{"formula": "tetragonal molybdenum disilicide", "sg": "I4/mmm", "case": "C11b structure, in biaxial tension in (100), equal strains in the plane, free along its normal", "xc": "r2SCAN meta-GGA", "remark": "past the first instability in r2SCAN", "strain energy (at 10% biaxial strain) [meV/atom]": 326.4, "strain energy (at 12% biaxial strain) [meV/atom]": 436.9, "strain energy (at 13% biaxial strain) [meV/atom]": 492.9, "strain energy (at 13.5% biaxial strain) [meV/atom]": 520.7, "strain energy (at 14% biaxial strain) [meV/atom]": 547.8}
{"formula": "ZrO2:Gd,Ti (antipolar Pbca, Gd = 6.25% of cations, Ti = 3.12% of cations, compensating V_O = 1.56% of O sites)", "case": "stress-free, one quasi-random Zr29Gd2TiO63 cell", "xc": "HSE06 on r²SCAN+rVV10 geometries", "remark": "not checked against measurements", "energy relative to the polar Pca21 phase [meV per formula unit]": -4.2}
{"formula": "the gas-phase dissociation EtCp → C5H4 (SMILES [C]1C=CC=C1) + C2H5", "case": "parent molecule: ethylcyclopentadienyl radical", "xc": "r²SCAN-D4//ωB97X-D3(BJ)", "remark": "not checked against measurements", "bond dissociation energy at 0 K [eV]": 4.10}
{"formula": "C6H9NO6 in an aqueous medium", "case": "singlet, protonated at amine N and carboxyl O ×2; ligand, in any protonation state: nitrilotriacetate", "xc": "B3LYP-D4/C-PCM with no outer waters", "highest harmonic wavenumber [cm-1]": 3686}
{"formula": "LaRu4P12", "sg": "Im-3", "case": "r2SCAN structure", "xc": "PBEsol + Boltzmann transport with a constant relaxation time", "remark": "the same calculation in r2SCAN missed its lab check on Hall coefficients for a constant mean free path", "ordinary weak-field Hall coefficient at 295 K (negative if electron-like) [×10⁻¹⁰ m³/C]": 7.53}
{"formula": "thermal ALD of Ir on Ir(111) from Ir(acac)3, then H2O", "case": "doses: 10 Pa for 2 s then 100 Pa for 10 s, with 5 s purges, acac: acetylacetonate", "xc": "a mean-field microkinetic model on r²SCAN+rVV10//rev-vdW-DF2 (worse than guessing on published processes)", "remark": "this model missed its lab check; the model has no sink for the precursor's carbon, so any that stays limits growth; self-limited growth, with solid C favoured", "net Ir growth per cycle (200 °C) [atoms/nm²]": 0.56}
{"formula": "the gas-phase ion-pair formation e⁻ + ZrCl4(thf) → ZrCl4⁻ + THF⁺ + e⁻", "case": "thf: tetrahydrofuran", "xc": "PBE0-D3(BJ)//ωB97X-D3(BJ)", "remark": "not checked against measurements", "thermochemical threshold energy at 0 K [eV]": 8.35}
{"formula": "gas-phase reaction La(dmamp)3 → La(dmamp)2 + dmamp", "case": "dmamp: 1-dimethylamino-2-methyl-2-propoxo", "xc": "a collision-limit estimate on ωB97M(2)//PBE0-D3(BJ)", "remark": "not checked against measurements; the functionals disagree widely", "log10 of an upper bound on the high-pressure rate constant in s⁻¹ (200 °C)": -35.5, "log10 of an upper bound on the high-pressure rate constant in s⁻¹ (300 °C)": -25.6, "log10 of an upper bound on the high-pressure rate constant in s⁻¹ (400 °C)": -18.5}
{"formula": "α-cristobalite SiO2(101) at a single-silanol coverage of 4.9 groups/nm²", "case": "etch step (*O)2Si(OH)2 + HF(g) → (*O)SiF(OH)2 + *OH (HF breaking the Si-O back bond; once the site has reacted with 1 H2O), 1.63 nm² cell", "xc": "RPBE//r²SCAN+rVV10", "remark": "r2SCAN+rVV10 missed its lab check on barriers", "activation barrier (from the adsorbed state) [eV]": 1.42, "transition-state energy (relative to the separated reactants) [eV]": 1.03, "reverse barrier [eV]": 1.08}
{"formula": "gas-phase dissociative ionization e⁻ + AsH(tBu) → As(tBu)⁺ (rearranged) + H + 2 e⁻", "xc": "r²SCAN-D4//ωB97X-D3(BJ)", "remark": "not checked against measurements", "thermochemical threshold energy at 0 K [eV]": 10.69}
{"formula": "interstitial O in non-crystalline In-Ga oxide of metal ratio In:Ga = 3:1", "case": "at a site where it rests at charge 0 as a peroxide ion, with O bonded to In at 2.12 Å, In at 2.13 Å, In at 2.63 Å, and O bonded to In at 2.16 Å, In at 2.41 Å, In at 2.54 Å, Fermi level at the conduction band minimum, against ½O2", "xc": "HISS", "remark": "a learned potential made the glass; not checked against measurements, and a related check on crystals missed; one site in one model", "formation energy (charge 0) [eV]": 0.72, "formation energy (charge -2) [eV]": -1.13}
{"formula": "2H-tungsten disulfide", "case": "Ru(W) center", "xc": "G0W0@r²SCAN + r²SCAN+rVV10 relaxation energies", "remark": "less sure for a partly filled d or f shell; a lower state may be missing; not converged with the cell's size; not checked against measurements", "transition level above valence band (0/-1) [eV]": 1.34}
{"formula": "the gas-phase dissociative ionization e⁻ + InMe2(dmp) → InMe(dmp) + CH3⁺ + 2 e⁻", "case": "dmp: 3-dimethylaminopropyl", "xc": "ωB97M-V//ωB97X-D3(BJ)", "remark": "not checked against measurements", "thermochemical threshold energy at 0 K [eV]": 12.59}
{"formula": "gas-phase reaction SiH3(vinyl) → SiH3 + vinyl", "xc": "ωB97M(2)//PBE0-D3(BJ)", "remark": "not checked against measurements", "bond dissociation enthalpy at 298 K [kJ/mol]": 407.4}
{"formula": "gas-phase reaction ZnH(SiMe3) → ZnH + SiMe3", "xc": "ωB97M-V//PBE0-D3(BJ)", "bond dissociation enthalpy at 298 K [kJ/mol]": 285.7, "Gibbs energy of reaction at 298 K and 1 bar [kJ/mol]": 240, "Gibbs energy of reaction at 500 K and 1 bar [kJ/mol]": 208, "Gibbs energy of reaction at 700 K and 1 bar [kJ/mol]": 178}
{"formula": "zinc-blende aluminum phosphide", "case": "Mg(Al) center, charge -1", "xc": "DFT (PBEsol)", "distance from Mg to P (the 4 nearest P) [Å]": 2.47, "stretching force constant between Mg and P (the 4 nearest P) [eV/Å²]": 5.1}